DFT results

Crystal; Symmetry; System; Functional; Remark; Result
clean rutile TiO₂(110) surface; -; "C atom (in C2H6Al; bonded to 3 H and Al; C-Al 1.95 Å) of the adsorbed product of the step AlMe3 → AlMe2* + Me*, coverage 0.87 × 10¹⁴ cm⁻²"; r2SCAN+rVV10; the product may have lower forms; "min. C-H bond distance 1.09 Å; largest bonded C–H distance 1.10 Å; height along the surface normal, measured from the adsorbate-free slab's topmost heavy atom 2.8 Å"
the reaction Si3H8* → SiH3SiH2* + SiH3* on Si-terminated tetragonal MoSi2(112) precovered with 3.6 (Cp) per nm²; -; 1.65 nm² cell; r2SCAN+rVV10//rev-vdW-DF2; "the same calculation in rev-vdW-DF2 missed its lab check on clean surfaces' barriers; the barrier may be too high, as the path starts above the reactants' lowest state; the layer rearranges into a higher form than its reference, and a lower one may exist; the search may have missed a lower arrangement of the layer; the clean surface's cell may differ in width"; ETS(covered) − ETS(clean), both relative to the gas phase 1.31 eV
Ru substituting for Cu at the (211) twin boundary in θ-CuAl₂; -; 1 solute atom per 0.74 nm²; PBEsol; not checked against measurements; min E_seg vs. substitutional solute in bulk CuAl₂ (E_seg < 0: segregation favored) -0.33 eV
2H-aluminum nitride; -; v_N-Sc_Al complex, charge -2, spin 1/2, about C1 symmetry, nucleus: Sc with 3 N at 2.13 to 2.18 Å, part of the defect and with the most spin; r2SCAN on HSE06 geometries; "not checked against measurements; the sign means little, as η is near 1"; e²qQ/h of ⁴⁵Sc -9.96 MHz
WF₆* → WF₅* + F* on the Si-terminated tetragonal WSi₂(112) surface with 3.2 N(CH₃)₂/nm² preadsorbed; -; surface cell area 1.24 nm²; harmonic transition-state theory on optB88-vdW//rev-vdW-DF2; "the same calculation in rev-vdW-DF2 missed its lab check on clean surfaces' barriers; may be too fast, as any rise to the separated fragments isn't counted"; "log10 kf(200 °C) in s⁻¹ 8.9; log10 kf(300 °C) in s⁻¹ 9.4; log10 kf(400 °C) in s⁻¹ 9.8"
neighbouring Nb_Mo + P_S defect pair in a free-standing 2H-MoS₂ monolayer; -; -; r2SCAN+rVV10; such values missed their lab check; "(0/-1) thermodynamic transition level above the valence band edge 0.60 eV; (0/-1) thermodynamic transition level below the conduction band edge 1.17 eV; absolute (0/-1) transition level (vacuum level = 0) -5.56 eV; (-1/-2) thermodynamic transition level above the valence band edge 1.69 eV; (-1/-2) thermodynamic transition level below the conduction band edge 0.08 eV; absolute (-1/-2) transition level (vacuum level = 0) -4.47 eV"
amorphous InGaZnO_x (In/Ga/Zn molar ratio 3/1/1); -; "O atom (bonded to 3 In and 1 Ga; 3.43 Å from the defect) at an O vacancy (charge +2; the missing O was bonded to 2 In and 1 Ga; nearest metals Ga at 1.7 Å, In at 2.1 Å, In at 2.3 Å, In at 3.2 Å and Ga at 3.3 Å)"; r²SCAN; "such values missed their lab check; a learned potential made the glass"; "C_Q (e²qQ/h) of ¹⁷O -2.84 MHz; asymmetry parameter η of the electric field gradient tensor 0.63"
a-InGaO (In:Ga = 1:2); -; "In atom (bonded to 4 O; to 5 O without the defect; 2.51 Å from the defect) at an O vacancy (charge +2; the missing O was bonded to 1 In and 2 Ga; nearest metals Ga at 2.4 Å, In at 2.5 Å, Ga at 2.5 Å, In at 3.1 Å and Ga at 3.6 Å)"; HSE06 on r2SCAN geometries; "such values missed their lab check, which had only other elements; a learned potential made the glass; includes a lasting rearrangement of the glass"; nuclear quadrupole interaction constant C_Q(¹¹⁵In) -386 MHz
Si(100)-(2×1), with one H on each dimer atom; -; adsorbed product of the step Si-H* + NiCp2 → Si-Ni(C5H5)* + CpH, coverage 0.85 per nm²; r2SCAN on r2SCAN+rVV10 geometries; the product may have lower forms; ΔE_vac (adsorbate-covered minus adsorbate-free surface) -0.35 eV
GaN/Si₃N₄ heterostructure formed on the polar surfaces of GaN; -; "N atom (bonded to 3 Si at 1.71 to 1.80 Å; 0.0 Å from the defect's centre; 3.2 Å into the amorphous Si3N4 from the interface at the Ga face (0001) of GaN) at an N dangling bond (backed by two Si) (charge -1; 3.2 Å into the amorphous Si3N4 from the interface at the Ga face (0001) of GaN) in a stack"; r2SCAN ΔSCF on HSE06 geometries; "atoms' shifts narrowly missed their lab check; one small model of the interface; the defect has rebonded away from its first site; includes this model's interface dipole"; N 1s XPS chemical shift relative to the average binding energy inside defect-free GaN -0.65 eV
zinc-blende ZnS; #216; diffusion of sulfur-site nitrogen via sulfur vacancies, path: the lowest for long-range travel, charge +1; HSE06; not checked against measurements; "lowest principal component of the activation elastic dipole tensor, transition state minus the orientation average of the ground state (positive if the crystal expands) -4.8 eV; ΔP2 (ΔP1 ≤ ΔP2 ≤ ΔP3), principal values of the saddle-point elastic dipole minus the orientation-averaged ground-state dipole, positive = expansive 5.8 eV; max. principal value of the migration dipole tensor, transition state minus orientational average of the ground state (> 0 for expansion) 9.7 eV"
migration of the O atom from a deeper site toward the Al-terminated (100) surface of NiAl; -; 10.6 O/nm² adlayer (7/cell), weakest-bound atom, 2.15–4.3 Å deep → subsurface ≤ 2.15 Å deep, most stable site of each range, rest on the surface; r2SCAN+rVV10 on rescaled rev-vdW-DF2 geometries; "not checked against measurements; the layer reconstructs the surface, and other reconstructions may be lower; a whole plane shifted sideways, so it may depend on the slab's size; metastable, as a structure with another adatom moved lies lower; the saddle leads to a state with a displaced host atom; not the effective barrier, as the route passes a lower minimum that would trap the atom"; transition-state energy relative to the initial state, excluding zero-point energy 0.03 eV
a shorted capacitor of wurtzite AlN (0001) between RhAl(110) electrodes; -; 8 cation planes thick, CsCl-type RhAl strained to fit the film, abrupt single-domain model, polarized from bottom to top, with one N vacancy in the outermost layer at the bottom interface, one per 83 Å², neutral cell; LDA on r2SCAN+rVV10 geometries; "not checked against measurements; the electrode is strained by up to 6.4%; an electrode reconstructed"; E_f(vacancy) (vs. N₂ at 0 K, uncorrected) 2.61 eV
amorphous InGaZnO_x (In/Ga/Zn molar ratio 2/3/1); -; "Ga atom (bonded to 4 O; 3.96 Å from the defect) at an O vacancy holding one H (charge -1; as H on metal; the missing O was bonded to 3 In and 1 Ga; nearest metals Ga at 2.0 Å, In at 2.3 Å, In at 2.3 Å, In at 2.4 Å and Ga at 2.8 Å)"; r²SCAN; "such values missed their lab check; a learned potential made the glass; it may ionize in a larger cell; metals trap two of the electrons, and in HSE06 such forms are almost never as stable as charge +1; includes a lasting rearrangement of the glass"; "⁷¹Ga C_Q 18.4 MHz; asymmetry parameter η of the electric field gradient tensor 0.62"
monoclinic IGZO; #10; Si_Ga-N_O complex, cation-ordered model, O sublattice site surrounded by 2 Ga + 2 Zn at 2.03 Å on average, spin moment 0 μB at charge +2 and 1 μB at charge +1, higher-energy local minimum at charge +2; r²SCAN; "one charge would lose its carrier to a band; this method missed its lab check"; "(+2/+1) thermodynamic transition level above the valence band edge -1.01 eV; (+2/+1) thermodynamic transition level below the conduction band edge 2.80 eV"
a-GaZnO (Ga:Zn = 5:1); -; "O atom (of a hydroxyl; neighbours Ga at 1.89 Å (which has 4 O), Ga at 1.94 Å (4 O); H at 0.968 Å; 0.97 Å from the defect) at interstitial H (charge +1; as a hydroxyl; nearest metals Ga at 2.5 Å, Ga at 2.6 Å, Ga at 3.1 Å, Ga at 3.4 Å and Ga at 3.5 Å)"; LAK ΔSCF on r2SCAN geometries; "a learned potential made the glass; without the cell's charged background, about 0.2 eV higher per unit of positive charge"; ΔBE(O 1s) relative to the O mean in the defect-free film 2.55 eV